Computed values

We ran r2SCAN meta-GGA on YIrGa (No. 189) and found that its volumetric mass density is 10.21 g/cm^3, its formation energy with respect to competing phases is 35 meV atom⁻¹, its cohesion energy is 5.60 eV/atom and its DOS at the Fermi level is 0.61 per eV per atom.
We ran r2SCAN meta-GGA on La$_2$Rh$_5$B$_4$ (No. 69) and found that its volumetric mass density is 8.85 g/cm^3, its formation energy with respect to competing phases is -18 meV atom⁻¹, its cohesion energy is 6.20 eV/atom and its DOS at the Fermi level is 0.34 per eV per atom.
We ran r2SCAN+rVV10 on Y$_2$Te$_3$ (diyttrium tritelluride) (No. 62) and found that its volumetric mass density is 5.79 g/cm^3, its formation energy with respect to competing phases is 44 meV atom⁻¹ and its cohesion energy is 4.88 eV/atom.
When ScS (scandium monosulphide) (No. 194) is calculated with GGA-PBE, the volumetric mass density is 3.53 g/cm^3, the cohesion energy is 5.44 eV/atom and the DOS at the Fermi level is 0.62 per eV per atom. In the lab, ScS (Fm-3m) shows a density of 3.59 g/cm³ (pycnometry).
When Ti$_3$Ta$_3$Si$_2$B (No. 189) (ISPIN = 1) is calculated with r2SCAN meta-GGA, the volumetric mass density is 9.22 g/cm^3, the cohesion energy is 6.54 eV/atom and the DOS at the Fermi level is 0.67 per eV per atom.
When Cs$_4$Sn$_3$I$_{12}$ (No. 229) is calculated with r2SCAN+rVV10, the volumetric mass density is 4.69 g/cm^3, the formation energy with respect to competing phases is 45 meV atom⁻¹, the cohesion energy is 2.66 eV/atom and the DOS at the Fermi level is 0.25 per eV per atom.
When LuCo5P3 (Pnma) is calculated with r2SCAN meta-GGA, the volumetric mass density is 8.81 g/cm^3, the formation energy with respect to competing phases is -8 meV atom⁻¹, the cohesion energy is 5.01 eV/atom and the DOS at the Fermi level is 0.30 per eV per atom.
We ran GGA-PBE on Cs$_4$HgP$_2$ (No. 166) and found that its volumetric mass density is 4.06 g/cm^3, its formation energy with respect to competing phases is -58 meV atom⁻¹ and its cohesion energy is 1.80 eV/atom.
When Ni$_2$ZnSe (No. 139) is calculated with r2SCAN meta-GGA, the volumetric mass density is 8.50 g/cm^3, the formation energy with respect to competing phases is 529 meV atom⁻¹, the cohesion energy is 3.22 eV/atom and the DOS at the Fermi level is 0.41 per eV per atom.
We ran r2SCAN+rVV10 on LiAu$_2$I$_3$ (No. 12) and found that its volumetric mass density is 6.61 g/cm^3 and its cohesion energy is 2.71 eV/atom.
When TmZnAsS (No. 166) is calculated with r2SCAN meta-GGA, the volumetric mass density is 6.66 g/cm^3.
We ran r2SCAN+rVV10 on Y$_2$GeI$_2$ (No. 166) and found that its volumetric mass density is 5.16 g/cm^3, its formation energy with respect to competing phases is -57 meV atom⁻¹ and its cohesion energy is 4.58 eV/atom.
We ran r2SCAN meta-GGA on LaAgAu (No. 63) and found that its volumetric mass density is 10.18 g/cm^3, its formation energy with respect to competing phases is 15 meV atom⁻¹, its cohesion energy is 4.03 eV/atom and its DOS at the Fermi level is 0.64 per eV per atom.
We ran r2SCAN meta-GGA on Sc$_2$TiO$_2$S$_2$ (No. 194) and found that its volumetric mass density is 3.93 g/cm^3.
When KNa$_2$Ag$_2$F$_5$ (No. 160) is calculated with r2SCAN+U, the volumetric mass density is 4.62 g/cm^3.
When Cu$_2$PdCl$_6$ (No. 12) is calculated with r2SCAN+rVV10, the volumetric mass density is 3.72 g/cm^3, the formation energy with respect to competing phases is 25 meV atom⁻¹ and the cohesion energy is 3.04 eV/atom.
We ran r2SCAN meta-GGA on SrCaSn (No. 62) and found that its volumetric mass density is 3.90 g/cm^3, its formation energy with respect to competing phases is -48 meV atom⁻¹ and its cohesion energy is 3.19 eV/atom.
When CsAuO$_2$ (No. 141) is calculated with r2SCAN meta-GGA, the volumetric mass density is 5.61 g/cm^3, the formation energy with respect to competing phases is 41 meV atom⁻¹ and the cohesion energy is 3.30 eV/atom.
When K4Ni3FeO8 (P2) is calculated with r2SCAN+U, the volumetric mass density is 3.72 g/cm^3.
We ran GGA-PBE on LuHgSe$_2$Cl (No. 12) and found that its volumetric mass density is 6.01 g/cm^3, its formation energy with respect to competing phases is 50 meV atom⁻¹ and its cohesion energy is 3.45 eV/atom.
We ran r2SCAN meta-GGA on orthorhombic zinc metaborate (Pna2$_1$, #33) and found that its volumetric mass density is 4.28 g/cm^3 and its cohesion energy is 5.90 eV/atom. Experiment gives ZnB2O4 (phase not stated) a density of 4.2 g/cm³ (single crystal).
We ran r2SCAN meta-GGA on LiSrNb$_2$O$_6$F (No. 119) and found that its volumetric mass density is 4.41 g/cm^3, its formation energy with respect to competing phases is 41 meV atom⁻¹ and its cohesion energy is 6.20 eV/atom.
When NiCrF6 (R-3) is calculated with r2SCAN+U, the volumetric mass density is 4.04 g/cm^3.
We ran r2SCAN+rVV10 on CsTiBr$_4$ (No. 63) and found that its volumetric mass density is 4.05 g/cm^3, its formation energy with respect to competing phases is 106 meV atom⁻¹ and its cohesion energy is 3.54 eV/atom.